Calculated properties

Within HSE06-D3(BJ)//r²SCAN+rVV10, the reaction Ru(C6H6)(chd·H)* + H2 → RuH(C6H6)(chd·H)* + H* (with that H on an atom that held the fragment, and then RuC12H16 leaves to the gas) on amorphous SiO2 with 4.1 OH per nm², carrying the product of O-H* + Ru(C6H6)(chd) → O-Ru(C6H6)(chd·H)* (1.45 nm² cell) (remark: not checked against measurements; a lower path may exist; one patch of a glass that a learned potential made; the precursor's own reaction is doubtful; the reference surface relaxed to a lower form; the slab has a lower form) is found to have an activation barrier (from the adsorbed state) of 0.75 eV and a transition-state energy (relative to the separated reactants) of 0.64 eV. Within rev-vdW-DF2//r²SCAN+rVV10, the reaction Si3H8(g) + H* → Si2H5* + SiH4(g) (exchange with a surface group; the molecule's Si atom gives one of its own H atoms to the leaving group, and takes the surface's) at a surface Si atom on H-covered Si(111) (1.15 nm² cell) (remark: not checked against measurements; the saddle covers only part of the step) is found to have an activation barrier (from the adsorbed state) of 1.58 eV, a transition-state energy (relative to the separated reactants) of 1.23 eV, a reverse barrier (from the adsorbed products) of 1.86 eV and an overall barrier (largest rise from any state to a later one, desorption included) of 1.58 eV. Within r²SCAN+rVV10, the reaction AsH2C(CH3)3(g) → AsHC(CH3)3* + H* (dissociative adsorption) at the two atoms of one dimer (bare Ge and bare Ge) on H/Si(001)-(2×1), H-covered everywhere but the reaction site (2.36 nm² cell) (remark: this method missed its lab check on barriers) is found to have an activation barrier (from the adsorbed state) of 0.61 eV, a transition-state energy (relative to the separated reactants) of -0.63 eV and a reverse barrier of 1.52 eV.